- AlN, C–Sc complex (C_N–Sc_Al), ground-state structure at each charge state q: r2SCAN meta-GGA (remark: its two charges lie on unlike sites or axes; one charge would lose its carrier to a band; not checked against measurements) trap level Et − Ev (3+/0) -0.14 eV, pressure coefficient of the (+3/0) transition level relative to the valence band maximum -10 meV/GPa, d(EC − ET)/dp, +3/0 level 52 meV/GPa
- 4H-SiC, Mg–Mg complex (Mg_Si–Mg_Si), one Si(h) and one Si(k) site, total magnetic moment 2 μB in charge state 0 and 3 μB in charge state -1, metastable configuration for charge -1: r2SCAN meta-GGA (remark: the spin is unsure; may be a broken-symmetry spin state; this method missed its lab check) trap level Et − Ev (0/1-) 0.41 eV, trap depth Ec − Et (0/1-) 2.20 eV
- cubic diamond (C), Mg–N complex (Mg_C–N_C), ground-state structure at each charge state q: DD-r²SCAN trap level Et − Ev (1+/0) 1.44 eV, pressure coefficient of the (+1/0) transition level relative to the valence band maximum 0 meV/GPa, d(EC − ET)/dp, +1/0 level 5 meV/GPa
- GaAlSb2 (No. 115), As at the Al position, chemically ordered alloy: G0W0@r²SCAN + r²SCAN+rVV10 relaxation energies (remark: spin-orbit coupling matters here, and is left out; not converged with the cell's size; not checked against measurements) trap level Et − Ev (1+/0) 0.66 eV
- GaN, Li–Zn complex (Li_Ga–Zn_Ga), net magnetization 1 μB (q = -2), 0 μB (q = -3): DD-r²SCAN (remark: the pair isn't bound at some charges) trap level Et − Ev (2-/3-) 2.30 eV, trap depth Ec − Et (2-/3-) 1.39 eV
- in-layer B interstitial defect in free-standing ML 1T-HfS2: HSE06 hybrid DFT (remark: such values missed their lab check) trap level Et − Ev (1+/0) 1.84 eV, trap depth Ec − Et (1+/0) 0.34 eV, charge-state transition energy E(+1/0) on the absolute vacuum scale -5.22 eV
- GaAl7N8 (Cm), K on Ga's site, an ordered alloy: r²SCAN with HSE06 band edges + a polaron self-interaction correction (remark: the host's gap may be too narrow) trap level Et − Ev (1-/2-) 2.57 eV, trap depth Ec − Et (1-/2-) 2.66 eV
- 2H-WS2, W vacancy, net magnetization 0 μB (q = 0), 1 μB (q = -1): HSE06 hybrid DFT trap level Et − Ev (0/1-) 0.23 eV, trap depth Ec − Et (0/1-) 1.28 eV
- zircon-type ZrSiO4, Er at the Si position: G0W0@r²SCAN + r²SCAN relaxation energies (remark: the carriers may be the host's own; a charge may not be stable; the host's gap may be too narrow; the carriers probably lie mostly on the host's atoms; not converged with the cell's size; not checked against measurements; 4f levels left out) trap level Et − Ev (3+/2+) 0.76 eV
- InP, In-on-P antisite defect, ground-state structure at each charge state q: r2SCAN meta-GGA (remark: the spin is unsure) trap level Et − Ev (1+/0) 0.50 eV, pressure coefficient of the (+1/0) transition level relative to the valence band maximum -9 meV/GPa, d(EC − ET)/dp, +1/0 level 94 meV/GPa
- Al7BN8 (No. 8), Ti interstitial, chemically ordered alloy: r²SCAN with HSE06 band edges (remark: a lower state may be missing; the guest may have taken a host atom's site; less sure for a partly filled d or f shell; a charge may not be stable; the host's gap may be too narrow) trap level Et − Ev (2+/1+) 3.18 eV, trap depth Ec − Et (2+/1+) 1.91 eV, trap level Et − Ev (1+/0) 3.35 eV, trap depth Ec − Et (1+/0) 1.74 eV
- zinc-blende GaP (F-43m), Ta on Ga's site, net spin 1 μB at charge +1 and 2 μB at charge 0: DD-r²SCAN trap level Et − Ev (1+/0) 0.77 eV, trap depth Ec − Et (1+/0) 1.58 eV
- alpha-Al2O3, F–vacancy complex (F_O–V_O), net magnetization 1 μB (q = 0), 0 μB (q = -1): DD-r²SCAN trap level Et − Ev (0/1-) 8.34 eV, trap depth Ec − Et (0/1-) 1.81 eV
- rhombohedral Bi2Se3, Si at the Se position, 6c Wyckoff site, 3 Bi neighbors, mean distance 2.85 Å: r²SCAN+rVV10 with HSE06 band edges (remark: spin-orbit coupling matters here, and is left out; a charge may not be stable; this method missed its lab check) trap level Et − Ev (0/2-) 0.76 eV, trap depth Ec − Et (0/2-) 0.05 eV
- B4C (Cm), Te on C's site, on the 2a site with 6 B neighbours at a mean 1.74 Å: r²SCAN with HSE06 band edges (remark: the host's gap may be too narrow) trap level Et − Ev (0/2-) 2.84 eV, trap depth Ec − Et (0/2-) 0.95 eV
- substrate-free 1L 2H-MoS2 with one As adatom: HSE06 hybrid DFT (remark: the same atoms are lower as another defect; a charge is only barely stable; such values missed their lab check) trap level Et − Ev (0/1-) 2.16 eV, trap depth Ec − Et (0/1-) 0.06 eV, charge-state transition energy E(0/-1) on the absolute vacuum scale -4.21 eV